## amorphous Al2O3 with 7.2 OH/nm², reaction SiPh(OMe)3 → SiPh(OMe)2* + OMe* (with one of the surface's OH pulled off it and onto the Si, so that the unit has no bond to the surface; SiPh(OMe)3 = trimethoxy(phenyl)silane), 2.22 nm² cell
r2SCAN+rVV10 results
remark: one patch of a glass that a learned potential made; the slab has a lower form
dTS(Si–O) of the bond formed in the reaction: 1.69 Å
dTS(O–Al) of the bond formed in the reaction: 1.80 Å
dTS(Si–O) of the bond cleaved in the reaction: 2.34 Å
lower limit on the imaginary-mode wavenumber at the TS: 54 cm-1